Calculated properties

With r2SCAN+rVV10, we obtain for the reaction Sr-O + HF → Sr-F + H-O of one molecule with one Sr-O bond in SrTiO₃ (amorphous) (strontium–oxygen bond of 2.59 Å taken as representative, attacked strontium with 7 O neighbours, leaving oxygen bonded to 1 Ti and 3 Sr at 106°, 110° and 118° to the bond, in the product) (remark: a learned potential made the glass; other bonds change too; the molecule falls apart with no barrier; the attacked bond doesn't fully break) a distance between the attacked Sr and the leaving O of 2.77 Å, a Sr–F_mol distance at the attacked Sr of 2.53 Å, a F–H distance (F from the molecule, H the transferred atom) of 3.48 Å and a distance between the leaving O and the transferred H of 1.01 Å.